Computed values

Task: estimate the r²SCAN+rVV10 result for Ac3CeK4S8 (R-3m, rhombohedral).
Answer: number of 5f electrons per actinium atom in filled states 0.4, occupied Ac 5f band center relative to the valence band maximum -2.81 eV, number of 3p electrons per sulfur atom in filled states 4.8 and occupied S 3p band center relative to the valence band maximum -2.78 eV